DFT results

With r²SCAN, we obtain for ordered BaS$_{0.5}$Te$_{0.5}$ (space group R$\bar{3}$m, rhombohedral) (under biaxial strain of +1.5% in the (0001) plane) an energy relative to the unstrained cell of 2.852 meV/atom and a mean in-plane stress, positive in tension of 0.849 GPa.

With CHGNet 0.3.0 (machine-learned potential), we obtain for H4Pb2CuO4Cl2 (space group P4mm) (-2% biaxial strain in the (001) plane) an energy relative to the unstrained cell of 2.324 meV/atom and a mean in-plane stress, positive in tension of -1.153 GPa.

Calculations on GeSc$_2$Se$_2$Te$_2$ (space group I$\bar{4}$m2, tetragonal) (under biaxial strain of -3.6% in the (001) plane) with LDA yield an energy relative to the unstrained cell of 37.90 meV/atom and a mean in-plane stress, positive in tension of -7.556 GPa.

Calculations on Dy$_2$O$_2$Te (space group I4/mmm, tetragonal) (under biaxial strain of +1.5% in the (001) plane) with CHGNet 0.3.0 (machine-learned potential) yield an energy relative to the unstrained cell of 4.422 meV/atom and a mean in-plane stress, positive in tension of 2.433 GPa.

With PBEsol, we obtain for ordered Zr$_{0.75}$Ti$_{0.25}$O$_2$ (space group C222, orthorhombic) ((100) biaxial strain, ε$_∥$ = -2.25%, ε$_⊥$ = 0) an energy relative to the unstrained cell of 17.90 meV/atom and a mean in-plane stress, positive in tension of -9.427 GPa.

Calculations on an ultrathin sheet of ZnPbSe$_2$ (in-plane strain: +4.5%, biaxial) with LDA yield an energy relative to the unstrained cell of 35.04 meV/atom and a mean in-plane stress, positive in tension of 3.370 N/m.

With LDA, we obtain for AgPtMo$_2$ (space group Pmm2, orthorhombic) (-3.6% strain along the [010] axis, no transverse cell relaxation) (remark: doubtful) an energy relative to the unstrained cell of 33.72 meV/atom.

With PBEsol, we obtain for Y$_2$Ca$_2$CAs$_2$ (space group P$\bar{6}$m2, hexagonal) (shear strain of +3% between the [0001] and [1$\bar{1}$00] directions) an energy relative to the unstrained cell of 2.072 meV/atom and a shear stress of 0.873 GPa.

With PET-OMAD-S (machine-learned potential), we obtain for ordered PdGe$_{0.5}$Si$_{0.5}$ (space group P2$_1$, monoclinic) (under biaxial strain of +1.6% in the (001) plane) an energy relative to the unstrained cell of 3.190 meV/atom and a mean in-plane stress, positive in tension of 2.221 GPa.

Calculations on an ultrathin sheet of Ga$_4$Te$_2$SeS (in-plane strain: -2.4%, biaxial) with LDA yield an energy relative to the unstrained cell of 11.65 meV/atom and a mean in-plane stress, positive in tension of -2.451 N/m.

With PBE, we obtain for BaSbCl (space group Cc, monoclinic) (+0.5% [010] uniaxial strain) an energy relative to the unstrained cell of 0.024 meV/atom and a uniaxial stress, positive in tension of 0.041 GPa.

With LDA, we obtain for NbSeTe (space group P3m1, trigonal) (under biaxial strain of -2.4% in the (0001) plane) (remark: doubtful: it includes the strain energy of another functional's geometry) an energy relative to the unstrained cell of 8.497 meV/atom.

With rigid-ion Morse (force field), we obtain for bronze-phase TiO$_2$ (under biaxial strain of -1.5% in the (001) plane) (remark: doubtful: it relaxed to a cell whose proportions differ from the given one's by over 8%) an energy relative to the unstrained cell of 6.243 meV/atom and a mean in-plane stress, positive in tension of -5.630 GPa.

Calculations on TeSe$_3$ (space group P4/mmm, tetragonal) (+0.8% [001] uniaxial strain) with r2SCAN+D3(BJ) (remark: doubtful) yield an energy relative to the unstrained cell of 0.206 meV/atom.

Calculations on ordered LaCl$_{1.5}$I$_{1.5}$ (space group Amm2, orthorhombic) (-1.5% [100] uniaxial strain) with MACE-MPA-0+D3(BJ) (machine-learned potential) yield an energy relative to the unstrained cell of 1.144 meV/atom and a uniaxial stress, positive in tension of -0.795 GPa.

Calculations on ordered W$_{0.5}$Mo$_{0.5}$O$_3$ (space group P2$_1$, monoclinic) (+3% strain along the [100] axis, no transverse cell relaxation) with PBEsol yield an energy relative to the unstrained cell of 4.030 meV/atom and a uniaxial stress, positive in tension of 3.301 GPa.

With LDA, we obtain for B$_2$NP (space group R3m, rhombohedral) (under biaxial strain of +0.8% in the (11$\bar{2}$0) plane) an energy relative to the unstrained cell of 1.997 meV/atom and a mean in-plane stress, positive in tension of 4.614 GPa.

With GFN1-xTB (tight binding), we obtain for InGa3Al2P6 (space group P-4m2) (-3% biaxial strain in the (110) plane, other dimensions held) an energy relative to the unstrained cell of 21.96 meV/atom and a mean in-plane stress, positive in tension of -5.586 GPa.

With GFN1-xTB (tight binding), we obtain for CdPb$_5$Te$_6$ (space group C2/m, monoclinic) (+1% [100] uniaxial strain) an energy relative to the unstrained cell of 0.471 meV/atom and a uniaxial stress, positive in tension of 0.438 GPa.

Calculations on Ni$_6$FeMn (space group P4/mmm, tetragonal) (under biaxial strain of -3.6% in the (001) plane) with PET-OMat-S (machine-learned potential) yield an energy relative to the unstrained cell of 24.43 meV/atom and a mean in-plane stress, positive in tension of -10.69 GPa.

Calculations on Mo$_3$WS$_7$Se (space group P3m1, trigonal) (-1.5% [1$\bar{1}$00] uniaxial strain) with PBE+D3(BJ) yield an energy relative to the unstrained cell of 2.897 meV/atom and a uniaxial stress, positive in tension of -3.408 GPa.

Calculations on Bi-I (+3% [1$\bar{1}$00] uniaxial strain) with MACE-MPA-0 (machine-learned potential) (remark: doubtful: it relaxed to a cell whose proportions differ from the given one's by over 8%) yield an energy relative to the unstrained cell of 1.792 meV/atom and a uniaxial stress, positive in tension of 0.382 GPa.

Calculations on Al$_3$P$_2$As (space group P3m1, trigonal) (under biaxial strain of +1.6% in the (0001) plane) with GFN1-xTB (tight binding) yield an energy relative to the unstrained cell of 4.760 meV/atom and a mean in-plane stress, positive in tension of 2.146 GPa.

Calculations on Cu$_3$Pt$_2$Co$_3$ (space group P4mm, tetragonal) (shear strain of +1.8% between the [001] and [110] directions) with EAM (force field) yield an energy relative to the unstrained cell of 1.000 meV/atom and a shear stress of 1.502 GPa.

Calculations on NbW4 (space group Fmmm) (-3% uniaxial strain along [010], other dimensions held) with PET-OMat-S (machine-learned potential) yield an energy relative to the unstrained cell of 20.73 meV/atom and a uniaxial stress, positive in tension of -13.90 GPa.

With SevenNet-0 (machine-learned potential), we obtain for Ta$_2$O$_5$ (space group Cm, monoclinic) (+0.8% [001] uniaxial strain) an energy relative to the unstrained cell of 0.631 meV/atom and a uniaxial stress, positive in tension of 1.915 GPa.

Calculations on ordered AgCl$_{0.25}$I$_{0.75}$ (space group P3m1, trigonal) (+1% [11$\bar{2}$0] uniaxial strain) with PET-MAD-S 1.6+D3(BJ) (machine-learned potential) yield an energy relative to the unstrained cell of 0.125 meV/atom and a uniaxial stress, positive in tension of 0.149 GPa.

With MACE-MPA-0 (machine-learned potential), we obtain for YGaAl4N6 (space group Cm) (+4.5% biaxial strain in the (100) plane, other dimensions held) an energy relative to the unstrained cell of 52.91 meV/atom and a mean in-plane stress, positive in tension of 14.07 GPa.

Calculations on In$_4$Au (space group Ccce, orthorhombic) ((010) biaxial strain, ε$_∥$ = +2%, ε$_⊥$ = 0) with PBEsol (remark: doubtful) yield an energy relative to the unstrained cell of 6.013 meV/atom.

With SevenNet-0 (machine-learned potential), we obtain for AlInCu$_2$O$_4$ (space group C2/m, monoclinic) (shear strain of +1.5% between the [001] and [010] directions) an energy relative to the unstrained cell of 0.528 meV/atom and a shear stress of 0.920 GPa.

Calculations on ordered Mg$_{0.25}$Zn$_{0.75}$Se (space group P3m1, trigonal) (under biaxial strain of +4.5% in the (0001) plane) with PBEsol+D3(BJ) yield an energy relative to the unstrained cell of 29.67 meV/atom and a mean in-plane stress, positive in tension of 4.398 GPa.

Calculations on CoFe$_2$V (space group P4/mmm, tetragonal) (-0.75% [100] uniaxial strain) with MACE-MPA-0 (machine-learned potential) yield an energy relative to the unstrained cell of 0.251 meV/atom and a uniaxial stress, positive in tension of -0.898 GPa.